Computed values

Si solute at the bcc Mo Σ17(530)[001] STGB, solute coverage 1.15 atoms/nm² by DFT (PBEsol) (remark: the same calculation in r2SCAN missed its lab check) → minimum segregation energy over all sites, relative to the most stable bulk Mo site (negative if bound) -0.51 eV